Calculated properties

Within r²SCAN, LiIrGaAl in F-43m, #216 is found to have a D_calc of 9.04 g cm⁻³, an E_hull (compound itself excluded from the hull) of 50 meV/atom, a cohesive energy per atom of 4.44 eV per atom and a N(EF) of 0.36 per eV per atom. Within r²SCAN+rVV10, Mo2Zn2C in P-3m1 is found to have a net magnetization of 0.0 μ_B/atom. Within r²SCAN, PrScO3 in Pnma (remark: 4f moments left out) is found to have a net magnetization of 0.0 μ_B/atom. Within r²SCANh, CuZn23Mo7TcN32 in Cm is found to have an atomic volume of 12 Å3/atom. Within GGA-PBEsol, Zr36Ni11N12Po in Pmm2, #25 (compare: mixture) is found to have a GGA-PBEsol atomic volume of 15.98 Å3/atom and a PBEsol formation enthalpy ΔHf at 0 K of -1.032 eV per atom. Within r²SCAN+rVV10, GaAlAs2O8 in P-31m is found to have a formation enthalpy of -1.9 eV per atom. Within r²SCAN, LiMgHf2B6 in P-3m1, #164 is found to have a net magnetization of 0.0 μ_B/atom. Within r²SCAN, MoAlSi(11-1) in C2, #5 is found to have an E_surf of 2.1 J m-2. Within r²SCAN, LiFe5As4 in C2/m, #12 is found to have a shear modulus G of 47 GPa and a modulus of elasticity of 121 GPa. Within r²SCAN+rVV10, SrSnTe2 in R-3m, #166 is found to have a D_calc of 5.50 g cm⁻³, an E_hull (compound itself excluded from the hull) of 60 meV/atom and a cohesive energy per atom of 3.71 eV per atom. Interstitial H in Sc2Ti6C7 in C2/m was studied in revTPSS, where its H-induced change in net cell magnetic moment (one atom added) equals 0.00 Bohr magnetons. Within r²SCAN, TaAlB4 in P6/mmm, #191 is found to have a net magnetization of 0.0 μ_B/atom. Ti2HSe in P4/nmm, #129 was studied in r²SCAN+rVV10, where its net magnetization equals 0.0 μ_B/atom. Within G0W0 with spin-orbit coupling, Be3B7N7Te3 in P1 is found to have a calculated energy band gap of 2.3 eV. Within G0W0 from r²SCAN, Zn2(AsO4)(OH) in P-1 is found to have a smallest direct energy gap from single-shot GW with r²SCAN orbitals and eigenvalues of 5.53 eV and a ΔEg (direct minus fundamental, G0W0 from r²SCAN) of 0.10 eV. Within band alignment in G0W0 (on r²SCAN's bands), Ga2AlS4(0001) in P63/mmc, #194 is found to have a G0W0 ionization potential of 8.69 eV and an electron affinity χ of the lowest-energy surface from G_0W_0 of 5.82 eV. B14As3P11(11-20) in P3m1, #156 was studied in r²SCAN+rVV10, where its E_surf equals 1.8 J m-2. Within r²SCAN+rVV10, for its lowest face, Sr4BeSb2Te2 in Pccm, #49 is found to have an E_surf of 0.41 J m-2 and a surface ionization energy of 3.83 eV. Within r²SCAN, Ta2Nb3Re5(112) in P4/mmm, #123 is found to have an E_surf of 3.5 J m-2. RbCoSe2 in C2/c, #15 was studied in HSE06, where its calculated direct gap Eg^dir equals 1.61 eV. Within r²SCAN, the (100) surface of K2PdSb2 in Cmcm is found to have an E_surf of 0.3 J m-2. Within GGA-PBEsol, Pu4Tc7Ge6 in Im-3m, #229 is found to have a D_calc of 12.41 g cm⁻³ and a N(EF) of 0.79 per eV per atom. Within HSEsol, Mg2IrH5 in P4/nmm, #129 is found to have a net magnetization of 0.0 μ_B/atom. Sn12V5S22 in P-1, #2 was studied in HSE06, where its calculated energy band gap equals 0.0 eV. Sr21Gd2O24 in P2/m was studied in r²SCAN, where its atomic volume equals 17 Å3/atom. Bi2Sc2Hf2N3 in P-3m1, #164 was studied in r²SCAN, where its bulk modulus K equals 65 GPa. Sc4Zr3N8 in R-3m, #166 was studied in r²SCAN, where its D_calc equals 5.09 g cm⁻³, its E_hull (compound itself excluded from the hull) equals 144 meV/atom and its cohesive energy per atom equals 6.63 eV per atom. Within r²SCAN, CaSnI4 in P2/m, #10 is found to have a bulk modulus K of 9 GPa. Within r²SCAN, Y3Si in P42/n is found to have an atomic volume of 27 Å3/atom. Within r²SCAN+rVV10, Y5Bi4Se in I4/m, #87 is found to have an elongation ratio of the Wulff shape of 1, a flatness of the crystal's equilibrium form of 1.02, a weighted surface energy γ̄ (Wulff shape) of 0.65 J m-2, an energy of formation of a 5 nm nanocrystal of -1.134 eV per atom and a sphericity (Wulff construction) of 0.81. Within r²SCAN, Sc2WAl3(110) in Cmcm, #63 is found to have a work function of 3.8 eV. Within r²SCAN+rVV10, RbHgI3 in Pnma, #62 is found to have a net magnetization of 0.0 μ_B/atom.